Computed values

| Formula | Space group | System | Theory | Remark | Result |
|---|---|---|---|---|---|
| tetragonal TiCo2Al2 | #107 | - | PET-OMat-S (machine-learned potential) | - | frequency of the lowest Γ-point optical mode (negative values denote imaginary frequencies) 154.1 cm-1 |
| monoclinic Hf2Zr2S7Se | #8 | 2D sheet, 2-layer | r2SCAN+D3(BJ) | - | E_vac − E_VBM 6.46 eV |
| Cs2GeSeTe | P21/m | (010) surface, 4.4 Å film | DFT-PBEsol | - | electron affinity (EA) 1.74 eV |
| Sb2SSeTe | - | neutral vacancy on the Se sublattice in a sheet, 20-atom simulation cell, with respect to the elemental phases | DFT-HSE06 | doubtful: it includes the strain energy of another functional's geometry | energy of formation 1.52 eV |
| HfSn2S3Se3 | - | 2D sheet | DFT (LDA) | - | electron affinity (EA) 5.80 eV |
| monoclinic In5GaSe3S3 | #8 | - | optPBE-vdW | - | harmonic average of the effective mass of holes over crystal directions 0.275 m_e |
| monoclinic RbCl2F | #8 | - | DFT-HSE06 | - | calculated band gap Eg 4.47 eV |
| BaCa2Mg | - | (110) slab, ca. 12 Å thick, in the ordered crystal's own setting, outermost Ca sites occupied by La | DFT-PBEsol | - | calculated band gap Eg 0.00 eV |
| Mg2LaZnP3 | P63/mmc | As substituting for P (3-fold site), 1 in 18 | DFT-PBEsol | - | energy of substitution 0.14 eV |
| Ta3Ti2C5 | R-3m | neutral Ta-on-Ti antisite, 40-atom cell | DFT-PBEsol | - | density of states within about 0.4 eV of the Fermi energy 0.295 states/eV per atom |
| Heusler YCu2In | #225 | - | DFT-r2SCAN | - | formation energy from the elements -0.37 eV/atom |
| monoclinic K5AuCl4 (010) surface | #12 | slab thickness = 8.9 Å | DFT-HSE06 | - | E_vac − E_VBM 5.10 eV |
| hexagonal CaAuAs (11-20) surface | #187 | slab thickness = 10.8 Å | rev-vdW-DF2 | doubtful | WF 4.04 eV |
| trigonal Yb2GdIn3 | #164 | - | DFT-PBEsol | - | V/N 26.0 A^3/atom |
| orthorhombic La2Sb (001) surface | #62 | slab thickness = 15.7 Å | DFT-PBEsol | - | WF 2.87 eV |
| Sc6Sb3AsSe2 | C2/m | (010) surface, 17.7 Å film | DFT-r2SCAN | - | WF 3.68 eV |
| tetragonal LaPdGa2Al4 | #123 | - | DFT-HSE06 | - | density of states within about 0.4 eV of the Fermi energy 0.178 states/eV per atom |
| trigonal Sn4S3SeTe4 | #156 | neutral antisite Se on the S sublattice (site 3 of 3), 36 atoms/cell | r2SCAN+D3(BJ) | - | mean radial displacement of the defect's first coordination shell (positive outward) 0.041 angstrom; displacement d_max of the most displaced host atom 0.041 angstrom |
| Mo2S2SeTe | P3m1 | neutral S vacancy (site 2 of 2), 24-atom cell, from the pure elements | PET-OMat-S+D3(BJ) (machine-learned potential) | - | energy of formation 3.73 eV |
| VIr2 | I41/amd | (101) surface, 3.7 Å film | DFT-PBEsol | - | mean nearest-neighbour (NN) spacing 2.429 angstrom; distance between the top and bottom atomic planes of the slab 2.563 angstrom; smallest interatomic separation 2.372 angstrom |
| tetragonal La5Cu4Zn | #123 | - | r2SCAN+D4 | - | density of states within about 0.2 eV of the Fermi energy 0.857 states/eV per atom |
| CaZn3F8 | Cm | neutral Zn vacancy (site 1 of 3), 36-atom cell | DFT (LDA) | doubtful | M_tot per cell 0.000 μ_B |
| rhombohedral Hf3Ti4TaN8 | #166 | - | DFT-PBEsol | - | density of states within about 0.4 eV of the Fermi energy 0.385 states/eV per atom |
| Ba4ZnIn2 | I4/mmm | - | rev-vdW-DF2 | - | density of states within about 0.4 eV of the Fermi energy 0.924 states/eV per atom |